- In2PbI4 in C2/m: DFT (PBEsol) density ρ 5.088 g/cm³, average nearest-neighbor distance ⟨dNN⟩ 3.229 Å, cell length a 17.58 Å, length of lattice vector b 4.545 Å, angle β between the conventional lattice vectors a and c 118.8 degrees, average nearest-neighbor distance at the 6-coordinate Pb site 3.210 Å
- rhombohedral Hg3 Mg1 S2 Se2 in R-3m, #166: r2SCAN meta-GGA density ρ 8.157 g/cm³, average nearest-neighbor distance ⟨dNN⟩ 2.764 Å, cell length a 3.917 Å, unit cell dimension c 38.99 Å, average nearest-neighbor distance at the 6-coordinate Hg site 2.827 Å
- rhombohedral Al4 As2 In1 Sb3 in R3m, #160: r2SCAN meta-GGA density ρ 4.391 g/cm³, average nearest-neighbor distance ⟨dNN⟩ 2.591 Å, cell length a 4.289 Å, unit cell dimension c 52.54 Å, average nearest-neighbor distance at the 4-coordinate In site 2.642 Å
- rhombohedral Ba3 O3 Sr1 in R3m, #160: HSE06 hybrid DFT density ρ 4.295 g/cm³, average nearest-neighbor distance ⟨dNN⟩ 2.480 Å, cell length a 8.393 Å, unit cell dimension c 10.41 Å, mean separation ⟨d⟩ between barium and its 3 closest neighbors 2.562 Å, mean separation ⟨d⟩ between strontium and its 3 closest neighbors 2.432 Å
- rhombohedral cobalt hexafluorozirconate in R-3, #148, under 3 GPa pressure: r2SCAN meta-GGA density ρ 4.307 g/cm³, average nearest-neighbor distance ⟨dNN⟩ 2.010 Å, average nearest-neighbor distance at the 6-coordinate Zr site 2.012 Å
- monoclinic Bi1 F4 In1 in C2/c, #15: r2SCAN meta-GGA density ρ 5.678 g/cm³, average nearest-neighbor distance ⟨dNN⟩ 2.286 Å, cell length a 13.82 Å, length of lattice vector b 5.699 Å, unit cell dimension c 6.248 Å, angle β between the conventional lattice vectors a and c 108.1 degrees
- tetragonal In1 Sc8 in I4/mmm, #139: r2SCAN meta-GGA density ρ 3.603 g/cm³, average nearest-neighbor distance ⟨dNN⟩ 3.210 Å, cell length a 9.841 Å, unit cell dimension c 4.516 Å, average nearest-neighbor distance at the 12-coordinate Sc site 3.254 Å
- cubic VFeSb, biaxially strained by -2.4% in the (001) plane: DFT (PBEsol) density ρ 8.345 g/cm³, average nearest-neighbor distance ⟨dNN⟩ 2.454 Å, minimum distance from V to its nearest neighbors 2.454 Å, first-shell V bond distance (max.) 2.454 Å, lattice strain perpendicular to the (001) planes 1.903 %
- HfTi2Hg3 in P4/mmm: r2SCAN meta-GGA density ρ 12.61 g/cm³, average nearest-neighbor distance ⟨dNN⟩ 2.904 Å, cell length a 3.355 Å, unit cell dimension c 10.25 Å, average nearest-neighbor distance at the 14-coordinate Hg site 3.118 Å
- cubic Cu3 Pt1 in Pm-3m, #221, +3% strain applied along the [110] axis: r2SCAN meta-GGA density ρ 12.71 g/cm³, average nearest-neighbor distance ⟨dNN⟩ 2.596 Å, minimum distance from Cu to its nearest neighbors 2.596 Å, first-shell Cu bond distance (max.) 2.683 Å, mean strain normal to the load axis -1.049 %
- orthorhombic Hg2 Mg2 S1 Te3 in Pmm2, #25: HSE06 hybrid DFT density ρ 5.662 g/cm³, average nearest-neighbor distance ⟨dNN⟩ 2.655 Å, cell length a 4.507 Å, length of lattice vector b 9.049 Å, unit cell dimension c 6.217 Å, average nearest-neighbor distance at the 4-coordinate Hg site 2.779 Å
- rhombohedral Na1 O3 Os1 in R-3c, #167: DFT (PBEsol) density ρ 8.007 g/cm³, average nearest-neighbor distance ⟨dNN⟩ 2.004 Å, cell length a 5.361 Å, unit cell dimension c 13.06 Å, average nearest-neighbor distance at the 6-coordinate Os site 1.931 Å